Computed values

- SiC (space group P63mc), F on C's site at the threading edge (a-type) dislocation, 4H polytype, Burgers vector 1/3⟨11-20⟩, line along [0001], glide plane (1-100), lowest core structure found, one defect per 10.1 Å of line: DFT-r2SCAN nearest-neighbor distance of F at the dislocation core, charge state 0 1.59 Å, Löwdin Q(F), core site, charge state 0 -0.47 e, local magnetic moment of F at the dislocation core, charge state 0 (Hirshfeld partitioning) 0.05 μ_B, distance from the dislocation core center to the most stable site, q = 0 0.8 Å, excess Voronoi volume, in the undecorated dislocation core, of the lowest-energy site for defect charge 0 17.8 %